aqueous [TeO(HO2)(OH)2]⁻, seesaw, singlet, ligand bound by 1 O, protonated at O; ligand, in any protonation state: peroxide
functional: ωB97M-V/SMD//B3LYP-D4 with no outer waters
Wiberg bond order between tellurium and the coordinating oxygen of the ligand: 0.43
Wiberg bond index (WBI) of the Te–oxo bond: 1.03
Te–OH Wiberg bond index (min): 0.54
WBI_max(Te–OH): 0.65